We ran r2SCAN on BaPbF6 (R-3) (+2.25% shear strain between [1-100] and [0001]) and found that its E(ε) − E(0) is 0.369 meV/atom and its shear component of the stress tensor is 0.351 GPa.

When InGaAl4P6 (P3m1) (-3% biaxial strain in the (0001) plane, other dimensions held) is calculated with PBEsol, the E(ε) − E(0) is 25.64 meV/atom and the avg. in-plane stress (+ = tension) is -6.873 GPa.

When CdMgTe2 (P-4m2, #115) (+3% biaxial strain parallel to (001)) is calculated with PBEsol, the E(ε) − E(0) is 6.396 meV/atom and the avg. in-plane stress (+ = tension) is 1.007 GPa.

We ran rVV10 on ScGaZnO4 (R3m) (-0.75% biaxial strain in the (0001) plane) and found that its E(ε) − E(0) is 1.401 meV/atom and its avg. in-plane stress (+ = tension) is -2.215 GPa.

When CaN2Cl2 (C2/m, #12) (+2.4% biaxial strain parallel to (001)) is calculated with vdW-DF3-opt2, the E(ε) − E(0) is 2.889 meV/atom and the avg. in-plane stress (+ = tension) is 0.798 GPa.

When BiMgO3 (R-3, #148) (+1% biaxial strain parallel to (10-10)) is calculated with BEEF-vdW, the E(ε) − E(0) is 1.616 meV/atom and the avg. in-plane stress (+ = tension) is 2.056 GPa.

When PbCd2S3 (Imm2) (+3% uniaxial strain along [001]) is calculated with r2SCAN, the E(ε) − E(0) is 1.191 meV/atom and the axial stress under uniaxial loading (tensile positive) is 0.484 GPa.

We ran PET-MAD-S 1.6 (machine-learned potential) on Sn3Ge5 (P-4m2, #115) (-1.5% biaxial strain parallel to (110)) and found that its E(ε) − E(0) is 3.068 meV/atom and its avg. in-plane stress (+ = tension) is -1.182 GPa.

When InAgMg2Se4 (I-42m, #121) (-0.75% biaxial strain parallel to (100)) is calculated with r2SCAN, the E(ε) − E(0) is 0.412 meV/atom and the avg. in-plane stress (+ = tension) is -0.327 GPa.

We ran r²SCAN+rVV10 on wolframite-type MoMgO4 (-2.4% biaxial strain parallel to (001)) and found that its E(ε) − E(0) is 10.76 meV/atom and its avg. in-plane stress (+ = tension) is -6.909 GPa.

When AgLaOSe (P4/nmm, #129) (+2% strain along [001], no Poisson relaxation) is calculated with vdW-DF2, the E(ε) − E(0) is 1.932 meV/atom and the axial stress under uniaxial loading (tensile positive) is 1.452 GPa.

When CdAl4As4S (R3m) (+1.5% biaxial strain in the (0001) plane) is calculated with r2SCAN, the E(ε) − E(0) is 4.849 meV/atom and the avg. in-plane stress (+ = tension) is 2.230 GPa.

We ran PET-OMat-S (machine-learned potential) on 3C-SiC (sheared by +2.25% between the [110] and [001] axes) and found that its E(ε) − E(0) is 3.884 meV/atom and its shear component of the stress tensor is 5.271 GPa.

When BiSbV2O8 (P2) (+3% biaxial strain in the (100) plane) is calculated with BEEF-vdW, the E(ε) − E(0) is 2.709 meV/atom and the avg. in-plane stress (+ = tension) is 1.106 GPa.

We ran r2SCAN on Al3NiCoRu (P4mm, #99) (-2% biaxial strain parallel to (001)) and found that its E(ε) − E(0) is 10.90 meV/atom and its avg. in-plane stress (+ = tension) is -7.433 GPa.

We ran HSE06 on Co2Si (Fm-3m, #225) (-2% biaxial strain parallel to (001)) (remark: doubtful) and found that its E(ε) − E(0) is -298.7 meV/atom and its avg. in-plane stress (+ = tension) is 2.901 GPa.